compound & case & method & remark & indium-115 quadrupolar coupling C_Q [MHz] \\
\hline
low-density amorphous InGaZnO$_4$ (5.24 g/cm³) & In atom (bonded to 5 O at 2.04 to 2.38 Å), defect-free, quenched sample 8 & LAK on r²SCAN geometries & such values missed their lab check, which had only other elements; a learned potential made the glass & -159 \\